Simulation summary

formula	space group	system	theory	remark	result
Pt	Fm-3m	free-standing [110] nanowire (d = 0.46 nm), 3 atoms/cell, 300 K, I ∥ wire axis	GGA-PBEsol	not checked against measurements; functionals differ widely on its moments; its moments gain little, and may vanish with more k-points	ballistic conductance (Fermi level shifted by -0.2 eV) 5.06 G₀; ballistic conductance (Fermi level shifted by -0.1 eV) 5.58 G₀; ballistic conductance (Fermi level shifted by +0.1 eV) 5.34 G₀; ballistic conductance (Fermi level shifted by +0.2 eV) 5.21 G₀
AlNi	Pm-3m	free-standing [110] nanowire (d = 0.61 nm), 10-atom Al5Ni5 repeat unit, axial transport at 300 K	PBEsol on rescaled r2SCAN geometries	not checked against measurements; functionals differ widely on its moments; its moments gain little, and may vanish with more k-points	ballistic conductance 5.00 G₀; ballistic conductance per cross-sectional area 1.34 ×10¹⁵ S/m²; ratio to the bulk's ballistic conductance per area 1.30; ratio to the bulk's conductivity (at the same constant relaxation time) 0.809
AlCo	Pm-3m	free-standing [110] nanowire (d = 0.85 nm), 20-atom Al10Co10 repeat unit, axial transport at 300 K	RPBE on rescaled PBEsol geometries	not checked against measurements	ballistic conductance 4.30 G₀; ballistic conductance per cross-sectional area 0.572 ×10¹⁵ S/m²; ratio to the bulk's ballistic conductance per area 1.37; ratio to the bulk's conductivity (at the same constant relaxation time) 0.619; share of the ballistic conductance in the majority spin channel 58 %
Ta	Im-3m	free-standing [100] nanowire (d = 1.52 nm), 33 atoms/cell, 300 K, I ∥ wire axis	r²SCAN	not checked against measurements; a slightly lower magnetic state may exist	ballistic conductance (Fermi level shifted by -0.2 eV) 26.1 G₀; ballistic conductance (Fermi level shifted by -0.1 eV) 25.9 G₀; ballistic conductance (Fermi level shifted by +0.1 eV) 26.2 G₀; ballistic conductance (Fermi level shifted by +0.2 eV) 24.5 G₀
MoSi2	I4/mmm	free-standing [001] nanowire (d = 0.77 nm), 27-atom Mo9Si18 repeat unit, axial transport at 300 K	r²SCAN	not checked against measurements	ballistic conductance 5.95 G₀; ballistic conductance per cross-sectional area 0.998 ×10¹⁵ S/m²; ratio to the bulk's ballistic conductance per area 8.33; ratio to the bulk's conductivity (at the same constant relaxation time) 6.33
Mo2N	I41/amd	free-standing [100] nanowire (d = 0.8 nm), 18-atom Mo12N6 repeat unit, axial transport at 300 K	r²SCAN	not checked against measurements; partly reconstructed from the ideal cut	ballistic conductance 4.31 G₀; ballistic conductance per cross-sectional area 0.660 ×10¹⁵ S/m²; ratio to the bulk's ballistic conductance per area 0.716; ratio to the bulk's conductivity (at the same constant relaxation time) 0.793
CuAl2	I4/mcm	free-standing 0.8 nm diameter [100] nanowire, 21 atoms per repeat, as Al14Cu7, 300 K, current along the wire	PBEsol on rescaled r2SCAN geometries	not checked against measurements	ballistic conductance (Fermi level shifted by -0.2 eV) 4.01 G₀; ballistic conductance (Fermi level shifted by -0.1 eV) 4.06 G₀; ballistic conductance (Fermi level shifted by +0.1 eV) 5.69 G₀; ballistic conductance (Fermi level shifted by +0.2 eV) 4.67 G₀
Co	P63/mmc	free-standing [0001] nanowire (d = 1.05 nm), 33 atoms/cell, 300 K, I ∥ wire axis	r2SCAN on rescaled PBEsol geometries	not checked against measurements; a lower magnetic state may have been missed; the k-mesh may miscount a channel	ballistic conductance 9.71 G₀; ballistic conductance per cross-sectional area 0.858 ×10¹⁵ S/m²; ratio to the bulk's ballistic conductance per area 0.628; ratio to the bulk's conductivity (at the same constant relaxation time) 0.652; share of the ballistic conductance in the majority spin channel 52 %